reactant-side complex along the gas-phase abstraction path from IrH(CO)₄ + OH to Ir(CO)₄ + H₂O, spin-1/2 state | PW6B95-D3(BJ)//ωB97X-D3(BJ) (remark: not checked against measurements; strong spin-orbit coupling is left out) | enthalpy at 298 K relative to the separated reactants: -45.6 kJ/mol
reaction of adsorbed WF₂ with adsorbed H to form adsorbed WF and adsorbed HF on the Si-terminated (112) surface of WSi₂ in the tetragonal structure | optB88-vdW//rev-vdW-DF2 (remark: this method puts whole depositions too far uphill) | reaction energy (each species adsorbed separately): 0.85 eV
Zr(OH)₃-NHZr(OH)₃ + H₂O₂ reaction (aq, Zr–N cleavage, O–O retained, cluster model of oxidized Zr nitride surface), 3 extra explicit H2O, [etchant] = 1 M, incoming ligand coordinates to the metal first | LC-ωPBE-D3(BJ)/SMD//B3LYP-D4 (remark: this method missed its lab check; the change with temperature is unreliable; the metal has fewer neighbors than in many solids, so may react far more easily than its film; the metal may hold too few waters; ωB97M-V's barriers on metals are below measured ones; forms with a further bridge, which can be much lower, were left out) | log10 of the Eyring rate per bond in s⁻¹ (80 °C, 1 mol/L of etchant): 4.7
pristine TiN(100) against an amorphous Al₂O₃ surface carrying 7.2 OH groups per nm², initial uptake of MoOCl4 after the inhibitor pyridine (100 Pa; a full layer wherever it stays), gas-phase precursor at a pressure of 10 Pa | transition-state theory on optB88-vdW//r2SCAN+rVV10 (no better than guessing on published processes) (remark: r2SCAN+rVV10 missed its lab check on sticking probabilities; first steps on ideal surfaces, not a film's selectivity; one patch of a glass that a learned potential made; the slab has a lower form; this approach missed its lab check on selectivity; uptake on TiN(100) may be too high) | log10 of the uptake rate on TiN(100) over that on Al2O3 (250 °C): 0.0 | log10 of the uptake rate on TiN(100) over that on Al2O3 (400 °C): 0.0